Simulation summary

PBEsol+DMFT predicts that NiPtAl2 in Fm-3m (on the lattice of NiCuAl2) has a largest lasting moment of a d shell in the paramagnet of 0.056 μB, a largest instantaneous moment of a d shell of 0.919 μB and a mass enhancement of the quasiparticles of 1.108.

PBEsol+DMFT predicts that NiCu in Pm$\bar{3}$m, cubic has a largest lasting moment of a d shell in the paramagnet of 0.270 μB, a largest instantaneous moment of a d shell of 0.991 μB and a mass enhancement of the quasiparticles of 2.072.

PBEsol+DMFT gives YFe2Si2 in Fmmm a largest lasting moment of a d shell in the paramagnet of 0.353 μB, a largest instantaneous moment of a d shell of 1.705 μB and a mass enhancement of the quasiparticles of 1.409.

PBEsol+DMFT predicts that VFe$_{2}$Cu in I$\bar{4}$m2, tetragonal (on the lattice of VCuPd2) has a largest lasting moment of a d shell in the paramagnet of 2.023 μB and a largest instantaneous moment of a d shell of 2.484 μB.

PBEsol+DMFT gives Fe2CoIr6 in P-31m (+1.5% biaxial strain in the (0001) plane) a largest lasting moment of a d shell in the paramagnet of 1.930 μB and a largest instantaneous moment of a d shell of 2.453 μB.

PBEsol+DMFT predicts that TaPd2P2 in P-3m1 (on the lattice of ZrPd2P2) has a largest lasting moment of a d shell in the paramagnet of 0.020 μB, a largest instantaneous moment of a d shell of 0.782 μB and a mass enhancement of the quasiparticles of 1.024.

PBEsol+DMFT predicts that Mn$_{4}$Ru$_{2}$Al$_{3}$Ga$_{3}$ in I4/mmm, tetragonal has a largest lasting moment of a d shell in the paramagnet of 2.736 μB and a largest instantaneous moment of a d shell of 3.080 μB.

PBEsol+DMFT gives Ru$_{2}$Al$_{3}$ in I4/mmm, tetragonal a largest lasting moment of a d shell in the paramagnet of 0.069 μB, a largest instantaneous moment of a d shell of 1.364 μB and a mass enhancement of the quasiparticles of 1.079.

PBEsol+DMFT gives full-Heusler MnFe$_{2}$Si a largest lasting moment of a d shell in the paramagnet of 2.664 μB and a largest instantaneous moment of a d shell of 3.008 μB.

PBEsol+DMFT gives TiTa2W3 in Amm2 a largest lasting moment of a d shell in the paramagnet of 0.216 μB, a largest instantaneous moment of a d shell of 1.615 μB and a mass enhancement of the quasiparticles of 1.068.

PBEsol+DMFT predicts that β-niobium hemicarbide has a largest lasting moment of a d shell in the paramagnet of 0.090 μB, a largest instantaneous moment of a d shell of 1.691 μB and a mass enhancement of the quasiparticles of 1.087.

PBEsol+DMFT predicts that Ta$_{2}$Nb in P4/nmm, tetragonal has a largest lasting moment of a d shell in the paramagnet of 0.127 μB, a largest instantaneous moment of a d shell of 1.739 μB and a mass enhancement of the quasiparticles of 1.040.

PBEsol+DMFT gives Nb3Mo in C2/m a largest lasting moment of a d shell in the paramagnet of 0.086 μB, a largest instantaneous moment of a d shell of 1.740 μB and a mass enhancement of the quasiparticles of 1.103.

PBEsol+DMFT gives V5Pd in Cmmm (at 4.5 GPa) a largest lasting moment of a d shell in the paramagnet of 0.304 μB, a largest instantaneous moment of a d shell of 1.970 μB and a mass enhancement of the quasiparticles of 1.289.

PBEsol+DMFT gives γ-dinickel orthosilicate a largest lasting moment of a d shell in the paramagnet of 1.877 μB and a largest instantaneous moment of a d shell of 1.909 μB.

PBEsol+DMFT gives Ni$_{2}$MnCu in C2/c, monoclinic (remark: not the ground state) a largest lasting moment of a d shell in the paramagnet of 3.508 μB and a largest instantaneous moment of a d shell of 3.667 μB.